Computed values

compound, space group, case, method, remark, result
rutile SnO₂, -, Be_Sn, r2SCAN with HSE06 band edges + a polaron self-interaction correction, the host's gap may be too narrow; the carriers probably lie mostly on the host's atoms, ε(-/2-) − Ev 1.85 eV; Ec − ε(-/2-) 1.00 eV
clean Ir(111), -, "I atom (in I2Ti; bonded to Ti, and to Ir of the surface; one of 2 alike) of reacted TiI4 (split into I2Ti (on Ir) and 2 × I (on Ir)), surface concentration Γ = 0.98 nm⁻²", r2SCAN ΔSCF on r2SCAN+rVV10 geometries, "its lab check passed, but had no case like this; other products may be lower", BE(I 3d5/2) relative to the Fermi edge with single-line experimental calibration 619.50 eV
isolated Ru atom on a suspended pristine 1H-MoS₂ monolayer, -, "adsorption site, 81-atom periodic sheet", r2SCAN+rVV10, -, highest occupied level relative to vacuum on the atom side -5.23 eV; E_LUMO − E_vac (atom side) -4.56 eV
CoSi₂, "Fm3̄m, no. 225", "CaF2-type, under pure shear stress on (001) along [100]", RPBE, past the first instability in r2SCAN, true shear stress τ at γ = 10.5% 6.25 GPa; true shear stress τ at γ = 12.2% 6.53 GPa; true shear stress τ at γ = 13.1% 6.54 GPa; true shear stress τ at γ = 14% 6.57 GPa; true shear stress τ at γ = 17.5% 7.49 GPa; true shear stress τ at γ = 21% 8.98 GPa
amorphous oxide of In and Zn in the atomic ratio 1:2, -, "O atom (bonded to 1 In and 3 Zn; 2.84 Å from the defect) at an O vacancy (charge 0; the missing O was bonded to 1 In and 3 Zn; nearest metals In at 1.9 Å, Zn at 2.0 Å, Zn at 2.5 Å, Zn at 2.6 Å and Zn at 3.3 Å)", r2SCAN meta-GGA, such values missed their lab check; a learned potential made the glass; the structure isn't a minimum in HSE06; includes a lasting rearrangement of the glass, ¹⁷O C_Q 1.27 MHz; electric field gradient asymmetry parameter 0.69
clean W(110), -, "reaction WCl5 → WCl4* + Cl* at a full inhibitor layer of acetic acid (bound by AcOH → C2H3O2* + ½ H2; 7.4 per nm²), less one molecule per cell,, slab cell with a surface area of 1.48 nm²", optB88-vdW//r2SCAN+rVV10, "not checked against measurements; the inhibitors move aside, over an unknown barrier", "TS energy relative to separated reactants 0.62 eV; reaction energy before product desorption, relative to the separated reactants -0.43 eV"
"dried a-SiO₂ with strained, exposed Si atoms and 1.4 free OH groups per nm²", -, "C atom (bonded to 2 H and 2 C) of intact adsorbed EtCOOH, surface concentration Γ = 0.69 nm⁻²", r2SCAN ΔSCF on r2SCAN+rVV10 geometries, "its lab check passed, but had no case like this; one small patch, and a learned potential made the glass; the surface is metastable, as it has a lower form; at best metastable, as a reacted form is lower", "C 1s binding energy (referenced to the vacuum level of the adsorbate-free surface, calibrated to one measured line) 292.05 eV"
hydroxylated m-HfO₂(1̄11) with terminal and bridging OH coverages of 2.3 and 2.3 nm⁻², -, "surface O atom (bonded to 3 Hf, and to Hf of the adsorbate; 1.3 Å below the adsorbate-free surface's top heavy atom) beside the adsorbed product of the step O-H* + HfCp(NMe2)3 → O-Hf(NMe2)3* + CpH, surface concentration Γ = 0.76 nm⁻²", HSE06 ΔSCF on r2SCAN+rVV10 geometries, "its lab check passed, but had no case like this; the product may have lower forms", "O 1s binding energy (referenced to the vacuum level of the adsorbate-free surface, calibrated to one measured line) 535.15 eV; O 1s binding energy shift relative to the substrate peak -0.05 eV"
adsorbed RuI on Al-terminated RuAl(100), -, -, rev-vdW-DF2, -, minimum adsorbate–surface Ru–Al distance 2.46 angstrom; shortest ruthenium-ruthenium bond from adsorbate to surface 3.02 angstrom; adsorbate Ru–I bond length 2.53 angstrom
layered hexagonal polymorph of AlN (kept unbuckled) with scandium on 33.3% of all metal sites (those of one basal plane filled before the adjacent plane is started), -, "supercell of Al₃₂Sc₁₆N₄₈, σij = 0 for all components", r2SCAN+rVV10, -, average AIM (Bader) charge of Sc 1.87 e; average AIM (Bader) charge of Al 2.51 e; average AIM (Bader) charge of N -2.30 e
the reaction 7/2 RhSi(s) + [RhCl(PF3)2]2(g) → 7/3 Rh2P(s) + 5/6 RhP2(s) + 1/2 SiCl4(g) + 3 SiF4(g), -, -, optB88-vdW//rev-vdW-DF2, "this method missed its lab check, putting depositions too far uphill", "ZPE-uncorrected reaction energy (electronic energies only) -10.87 eV; free energy change of the reaction at 200 °C, 1 bar of each gas -12.51 eV; free energy change of the reaction at 300 °C, 1 bar of each gas -12.82 eV; free energy change of the reaction at 400 °C, 1 bar of each gas -13.12 eV"
Al, "Fm3̄m, no. 225", "isolated 1.15 nm thick (111) slab, 5 atomic planes, ordered array of 7.3 N adatoms per nm² on the upper surface", PBEsol on rescaled r2SCAN geometries, this method missed its lab check on elements' work functions, (Φ_top + Φ_bottom)/2 3.78 eV
Si, -, "Auᵢ, charge 0, spin 1/2, about Td symmetry, nucleus: Si with 4 Si at 2.36 Å, 7.08 Å from the atom with the most spin, mean of 4 alike", HSE06 hybrid DFT, this charge is never the stable one; probably depends on the cell's size, Voronoi spin population of the atom 0.001 electrons
reaction Sc(OH)₂(g) → Sc(OH)(g) + OH(g), -, -, ωB97M-V//ωB97X-D3(BJ), not checked against measurements; spin-contaminated, bond dissociation energy D_0 5.05 eV
amorphous oxide of In and Zn in the atomic ratio 1:3, -, "Zn atom (bonded to 4 O; 3.19 Å from the defect) at an O vacancy holding one H (charge +1; as H on metal; the missing O was bonded to 1 In and 3 Zn; nearest metals Zn at 2.0 Å, Zn at 2.0 Å, In at 2.4 Å, Zn at 2.4 Å and Zn at 3.2 Å)", r2SCAN meta-GGA, "not checked against measurements; a learned potential made the glass; without the cell's charged background, about 0.2 eV higher per unit of positive charge; with the core hole its sign may differ", initial-state chemical shift of the Zn 1s binding energy from its mean in the defect-free film 0.46 eV; initial-state zinc 1s core-electron binding energy minus that of the same atom without the defect 0.05 eV
SiI₃N(C(CH₃)(NCH₃))(CH₃)* → Me-amd* + SiI₃* on the Ru/Si-terminated (110) surface of CsCl-type RuSi, -, "Me-amd: N,N'-dimethylacetamidinate", r2SCAN+rVV10//rev-vdW-DF2, "not checked against measurements; a lower, chelated state may have been missed", "reaction energy relative to isolated adsorbed species, without coadsorbate interactions -1.98 eV"
the gas-phase dissociative ionization e⁻ + BCl(OtBu) → BCl⁺ + OtBu + 2 e⁻, -, -, PBE0-D3(BJ)//ωB97X-D3(BJ), not checked against measurements, thermodynamic threshold (T = 0 K) 14.09 eV
stack of monoclinic HfO2(001) between TaN(001) electrodes, -, the stack's interface 2, DFT (PBEsol), one small model of the interface; the same calculation in HSE06 failed its lab check, ΦBn = EC(oxide) − EF(metal) 0.30 eV
the gas-phase reaction BCl(OiPr)2 → BCl(OiPr) + OiPr, -, -, ωB97M-V//PBE0-D3(BJ), not checked against measurements, "DH_298 (bond dissociation enthalpy) 571.0 kJ mol⁻¹; free energy change ΔG for the reaction at 298 K, 1 bar 511 kJ mol⁻¹; free energy change ΔG for the reaction at 500 K, 1 bar 468 kJ mol⁻¹; free energy change ΔG for the reaction at 700 K, 1 bar 426 kJ mol⁻¹"
c-BP, -, "S_P, q = +1, n_def = 1 × 10²⁰ cm⁻³, no scattering by free carriers", HSE06 (partly with r2SCAN force constants) + T-matrix and Boltzmann transport, the same calculation in r2SCAN missed its lab check on dopants that give free carriers, lattice contribution to the thermal conductivity at 200 K 968 W/m·K; lattice contribution to the thermal conductivity at 400 K 343 W/m·K; lattice contribution to the thermal conductivity at 600 K 207 W/m·K
CH₃CH₂CH₂CH* → CH₃CH₂CH₂C* + H* on Ru(101̄1), -, -, rev-vdW-DF2, -, "TS C···H distance (bond cleavage) 1.44 angstrom; ν_imag of the transition state (magnitude, slab frozen) 515 1/cm; Bader charge on the adsorbate in the transition state (net) -0.49 e; E_ZPE(TS) − E_ZPE(IS) -0.12 eV"
A-La₂O₃, -, "Si_La-V_La complex, ground-state configuration in each charge state", HSE06 hybrid DFT, not checked against measurements, "formation energy shift per percent of tensile biaxial (001) strain, q = -2, at EF = EV 182 meV/%; rate of change of the formation energy with uniaxial-stress tensile strain along [100], q = -2, Fermi energy at the valence band edge, lowest value over orientations 9 meV/%; formation energy change per unit tensile strain under [100] uniaxial stress, highest value over orientations, q = -2, EF at the valence band maximum 45 meV/%"
the reaction H2O* + I* → HI* + OH* on Co(0001), -, -, harmonic transition-state theory on r2SCAN+rVV10//rev-vdW-DF2, the same calculation in rev-vdW-DF2 missed its lab check on barriers, "lg(kf/s⁻¹) at 200 °C, site-normalised, unit coverages -3.1; lg(kf/s⁻¹) at 300 °C, site-normalised, unit coverages -0.4; lg(kf/s⁻¹) at 400 °C, site-normalised, unit coverages 1.4; log10 of the reverse reaction rate per site in s⁻¹ at unit coverages and 300 °C 10.8"
bare TiN(100), -, "N atom (bonded to 2 C) of intact adsorbed 1,2,4-triazole, coverage 0.86 per nm²", r2SCAN ΔSCF on r2SCAN+rVV10 geometries, "its lab check passed, but had no case like this; a charge-transfer final state, so the main line may lie higher", BE(N 1s) relative to the Fermi edge with single-line experimental calibration 399.81 eV; N 1s binding energy shift relative to the substrate peak 2.59 eV; ΔBE_final(N 1s) vs. substrate peak 1.28 eV
first transition state for In–O bond cleavage in In(OH)₂(H₂O)-OIn(OH)₂(H₂O) (In₂O₃ cluster model) by H₃PO₄ in water, -, "3 further explicit waters, etchant at 1 mol/L, a path on which the metal first binds the new group; at this point: In-O forms", B3LYP-D4/C-PCM, -, In–O_LG distance (LG: leaving group) 2.151 angstrom; magnitude of the unstable-mode frequency 50 1/cm; forming In–O bond distance 2.880 angstrom; angle between the forming bond and the leaving-group bond 75 deg
clean Cu(111), -, "ordered monolayer of the alkyne C6H10 (R-C≡CH → RCC* + ½ H2, R = butyl), 4.55 molecules per square nanometre, with 1 in the computational cell", rev-vdW-DF2, not checked against measurements, reaction energy per molecule relative to the uncoated surface and gas-phase molecules (negative = favorable) -0.92 eV; grafting energy per unit area from the vapour onto the ungrafted surface (negative = favourable) -4.2 eV/nm²; work function of the bare surface 5.06 eV
"(110) facet of RhAl, Al/Rh-terminated, with adsorbed AlF", -, lateral cell area: 1.01 nm², optB88-vdW//rev-vdW-DF2, not checked against measurements, "adsorption energy per adsorbate averaged over the adlayer, 11.9 per square nanometre, negative if bound -2.37 eV"
glassy Ga₂O₃, -, "Ga atom (bonded to 5 O at 1.83 to 2.02 Å), non-defective cell, melt-quench realization 2", LAK on r2SCAN geometries, such values missed their lab check; a learned potential made the glass, ⁷¹Ga C_Q -16.7 MHz
amorphous phase of In-Ga-Zn-O with 3:1:1 cation stoichiometry, -, "In atom (bonded to 6 O; 3.42 Å from the defect) at an O vacancy holding one H (charge -1; as H on metal; the missing O was bonded to 2 In and 1 Ga; nearest metals Ga at 1.9 Å, In at 2.2 Å, In at 2.5 Å, In at 3.5 Å and In at 3.7 Å)", r2SCAN meta-GGA, "not checked against measurements; a learned potential made the glass; it may ionize in a larger cell; metals trap two of the electrons, and in HSE06 such forms are almost never as stable as charge +1; without the cell's charged background, about 0.2 eV higher per unit of positive charge; with the core hole its sign may differ", initial-state chemical shift of the In 1s binding energy from its mean in the defect-free film -0.07 eV; initial-state indium 1s core-electron binding energy minus that of the same atom without the defect -0.24 eV
gaseous SI⁺, -, "triplet, cation of: sulfur monoiodide", ωB97X-D3(BJ), -, S Hirshfeld charge 0.38 e; I Hirshfeld charge 0.62 e; spin population (Hirshfeld) of the sulfur atom 1.28; spin population (Hirshfeld) of the iodine atom 0.72
Σ17 (223)[1-10] symmetric tilt grain boundary in bcc Nb, -, -, PBEsol + Landauer transport, the same calculation in r2SCAN missed its lab check, AR 0.515 fΩ m²; mean electron reflectance 49.4 %; area-normalized Landauer conductance 0.9594 ×10¹⁵ S/m²
"hydroxylated α-Al2O3(0001), with 15.3 bridging OH per nm²", -, "F atom (bonded to Br; accepting 2 H bonds from O; one of 3 alike) of intact adsorbed BrF3, coverage 0.73 per nm²", PBEsol ΔSCF on r2SCAN+rVV10 geometries, "its lab check passed, but had no case like this; less sure, as electrons probably drifted into a level that the hole pulls down", "F 1s binding energy (referenced to the vacuum level of the adsorbate-free surface, calibrated to one measured line) 689.20 eV"